We ran WC on ferroelectric TaLiO3(11-20) in R3c (10.4 Å thin film) and found that its calculated E_gap is 3.45 eV. In the lab, bulk TaLiO3 (R3c) shows a band gap of 4.7 eV.
When Al3Ni2Pt in Cmmm is calculated with rev-vdW-DF2, the electronic density of states near the Fermi level (within about 0.4 eV) is 0.400 states/eV per atom.
When NbTaN2 in P-3m1 is calculated with DFT-PBE, the formation energy is -0.98 eV atom⁻¹.
When Ti2VCN2 in P-3m1 is calculated with DFT-PBE (remark: doubtful), the a-axis lattice constant is 2.994 Å and the cell length c is 7.323 Å.
When Cd2SrAs2 in P-3m1 is calculated with GLLB-SC, the calculated E_gap is 0.88 eV.
When φ-In2Ag(101) (11.1 Å thin film) is calculated with PW91 (remark: doubtful: it includes the strain energy of another functional's geometry), the γ_surf is 0.52 J m-2.
We ran PBE+D3(BJ) on PtTiTe4 in C2/m and found that its V/N is 25.5 Å^3/atom.
We ran PET-MAD-S 1.6 (machine-learned potential) on Zn2SSe in R3m and found that its formation energy is -0.94 eV atom⁻¹.